First-principles data

formula	system	method	remark	result
a shorted capacitor of polar (Pca21) HfO2 (001) between W(110) electrodes	8 cation planes thick, bcc W strained to fit the film, abrupt single-domain model, polarization counted from cubic fluorite, with 1/2 O removed for each outermost cation at its top interface	PBEsol on r²SCAN+rVV10 geometries	not checked against measurements	interface-averaged electron Schottky barrier in the up-polarized state minus that in the down-polarized state -0.46 eV; net energy change on reversing the polarization from down to up 0.21 J/m²
zero-bias MIM junction of FE HfO2(111) (Pca2_1) with Ru(0001) on both sides	6 cation planes thick, hcp Ru strained to fit the film, abrupt single-domain model, polarization counted from cubic fluorite, with 1/2 N added for each outermost cation at its top interface	r²SCAN+rVV10	not checked against measurements	interface-averaged electron Schottky barrier in the up-polarized state minus that in the down-polarized state -0.06 eV; net energy change on reversing the polarization from down to up -0.43 J/m²; top-electrode voltage that equalises the energies of the two polarisation states (to first order) 0.64 V